uncovered (0001) face of cobalt, Ru atom (in C8H10O2Ru; bonded to 6 C, and to 2 Co of the surface) of the adsorbed product of the step Ru(dmbd)(CO)3 → Ru(dmbd)(CO)2* + CO* (dmbd = 2,3-dimethylbutadiene), adsorbed at an areal density of 1.19/nm² | r2SCAN+rVV10 (remark: the product may have lower forms) | shortest bond length Ru-C 1.96 Å | longest bond length Ru-C 2.29 Å | shortest bond length Ru-Co (to the surface) 2.46 Å | longest bond length Ru-Co (to the surface) 2.47 Å | height above the adsorbate-free surface's top heavy atom 2.1 Å
bare W(110), Ru atom (in C8H10O2Ru; bonded to 6 C, and to 2 W of the surface) of reacted tricarbonyl(2,3-dimethylbutadiene)ruthenium (split into C8H10O2Ru (on W) and CO (on W)), coverage 0.88 per nm² | r2SCAN+rVV10 (remark: other products may be lower) | shortest bond length Ru-C 2.03 Å | longest bond length Ru-C 2.25 Å | shortest bond length Ru-W (to the surface) 2.53 Å | longest bond length Ru-W (to the surface) 2.75 Å | height above the adsorbate-free surface's top heavy atom 2.1 Å
clean (110)-oriented RuAl surface, Ru atom (in C12H13Ru; bonded to 7 C, and to 2 Al and Ru of the surface) of reacted (benzene)(1,3-cyclohexadiene)ruthenium (split into C12H13Ru (on Al and Ru) and H (on Ru)), adsorbed at an areal density of 1.00/nm² | r2SCAN+rVV10 (remark: other products may be lower) | shortest bond length Ru-C 2.09 Å | longest bond length Ru-C 2.27 Å | shortest bond length Ru-Al (to the surface) 2.56 Å | longest bond length Ru-Al (to the surface) 2.73 Å | bond length Ru-Ru (to the surface) 3.01 Å | height above the adsorbate-free surface's top heavy atom 2.2 Å
uncovered (0001) face of ruthenium, Ru atom (in C10H9Ru; bonded to 10 C) of the adsorbed product of the step RuCp2 → C10H9Ru* + H* (RuCp2 dissociates at a C-H bond of a ring), adsorbed at an areal density of 0.99/nm² | r2SCAN+rVV10 (remark: the product may have lower forms) | shortest bond length Ru-C 2.16 Å | longest bond length Ru-C 2.20 Å | height above the adsorbate-free surface's top heavy atom 3.8 Å
surface-hydroxylated m-HfO2(-111) (2.3 OH_t and 2.3 OH_br per nm²), Ru atom (in C8H8O2Ru; bonded to 6 C, and to O of the surface) of the adsorbed product of the step Ru(chd)(CO)3 → Ru(chd)(CO)2* + CO (chd = 1,3-cyclohexadiene), adsorbed at an areal density of 0.76/nm² | r2SCAN+rVV10 (remark: the product may have lower forms) | shortest bond length Ru-C 1.83 Å | longest bond length Ru-C 2.25 Å | bond length Ru-O (to the surface) 2.23 Å | height above the adsorbate-free surface's top heavy atom 1.9 Å
gaseous dicarbonyl(cyclopentadienyl)(ethyl)ruthenium (RuCpEt(CO)2), Ru atom (bonded to 8 C), isolated gas-phase molecule | r2SCAN+rVV10 | shortest bond length Ru-C 1.85 Å | longest bond length Ru-C 2.30 Å
uncovered (111) face of platinum, Ru atom (in C5H5Ru; bonded to 5 C, and to 4 Pt of the surface) of the adsorbed product of the step RuCp2 → Ru(C5H5)* + C5H5*, adsorbed at an areal density of 0.94/nm² | r2SCAN+rVV10 (remark: the program warned about the relaxation's electronic state; the product may have lower forms) | shortest bond length Ru-C 2.16 Å | longest bond length Ru-C 2.22 Å | shortest bond length Ru-Pt (to the surface) 2.46 Å | longest bond length Ru-Pt (to the surface) 2.92 Å | height above the adsorbate-free surface's top heavy atom 1.9 Å
(2×2)-O_fcc/Ir(111) at θ_O = 0.25, Ru atom (in C5H5Ru; bonded to 5 C, and to O and 3 Ir of the surface) of the adsorbed product of the step RuCp2 → Ru(C5H5)* + C5H5*, adsorbed at an areal density of 0.98/nm² | r2SCAN+rVV10 (remark: the product may have lower forms) | shortest bond length Ru-C 2.18 Å | longest bond length Ru-C 2.20 Å | bond length Ru-O (to the surface) 1.98 Å | shortest bond length Ru-Ir (to the surface) 2.59 Å | longest bond length Ru-Ir (to the surface) 2.66 Å | height above the adsorbate-free surface's top heavy atom 0.9 Å